Computed values

With r2SCAN+rVV10, we obtain for PbLa2I2 [P-3m1] a net spin moment of 0.00 μB per atom.

With DFT (r2SCAN), we obtain for URuSb2 [P4/nmm] a net spin moment of 0.00 μB per atom.

Calculations on Pd3TlH [Pm-3m] with DFT (r2SCAN) yield a net spin moment of 0.00 μB per atom.

With r2SCAN+rVV10, we obtain for K2TeS2 [Cmc21] a net spin moment of 0.00 μB per atom.

With DFT (r2SCAN), we obtain for Pt3In4 [C2/m] a net spin moment of 0.00 μB per atom.

With DFT (r2SCAN), we obtain for Ni3OsIr2Pt2 [P4/nmm] (remark: the magnetic order is undecided) a net spin moment of 0.41 μB per atom.

With DFT (r2SCAN), we obtain for MnOs [Pm-3m] a net spin moment of 1.51 μB per atom.

With DFT (r2SCAN), we obtain for K2PdAs2 [Cmcm] a net spin moment of 0.00 μB per atom.

Calculations on rock salt CdSe with DFT (r2SCAN) yield a net spin moment of 0.00 μB per atom.

With r2SCAN+rVV10, we obtain for FrHf2N3 [P-3m1] a net spin moment of 0.00 μB per atom.

With DFT (r2SCAN), we obtain for Li2MoO4 [Pnma] a net spin moment of 0.00 μB per atom.

Calculations on Cs2NaAgH4 [I-4] with DFT (r2SCAN) yield a net spin moment of 0.00 μB per atom.

With DFT (r2SCAN), we obtain for Ni3Ga4 [P4/mmm] a net spin moment of 0.00 μB per atom.

With DFT (PBE), we obtain for CsIr2PS [I4mm] a net spin moment of 0.00 μB per atom.

With r2SCAN+rVV10, we obtain for Pb3S2F2 [R-3m] a net spin moment of 0.00 μB per atom.

With DFT (r2SCAN), we obtain for SmNi2Si2 [I4/mmm] (remark: 4f moments left out) a net spin moment of 0.00 μB per atom.

Calculations on CsAu4Sn2 [Fmm2] with DFT (r2SCAN) yield a net spin moment of 0.00 μB per atom.

Calculations on ThOs [Pm-3m] with DFT (PBE) yield a net spin moment of 0.00 μB per atom.

With DFT (PBE), we obtain for GdTaIr6 [Fm-3m] a net spin moment of 0.86 μB per atom.

With r2SCAN+rVV10, we obtain for Mg4PCl5 [C2/m] a net spin moment of 0.00 μB per atom.

With DFT (r2SCAN), we obtain for Ag3Mg2TaO6 [P6322] a net spin moment of 0.00 μB per atom.

Calculations on CsPbI3 [P4/mmm] with r2SCAN+rVV10 yield a net spin moment of 0.00 μB per atom.

With DFT (r2SCAN), we obtain for NaB2AsO6 [Pna21] a net spin moment of 0.00 μB per atom.

Calculations on Ca2PI [R-3m] with r2SCAN+rVV10 yield a net spin moment of 0.00 μB per atom.